O vacancy in Cs3LiTi7O16 (P1) (site 1a at 0.15 0.44 0.23) was studied in r²SCAN with HSE06 band edges (remark: further charges may be stable), where its zero phonon line (hole capture at charge +1) equals 3.54 eV, its relaxation energy (hole capture at charge +1) equals 1.07 eV, its mean phonon energy (hole capture at charge +1) equals 79 meV, its lower bound on the Huang Rhys factor (hole capture at charge +1) equals 13.4, its classical barrier to nonradiative capture (hole capture at charge +1) equals 1.43 eV and its emission peak if radiative (hole capture at charge +1) equals 2.47 eV. Within DFT-r2SCAN, the (101̄) facet of larnite (dicalcium silicate) (2 O termination above O, from the bulk band edges) is found to have an electron affinity of 0.51 eV.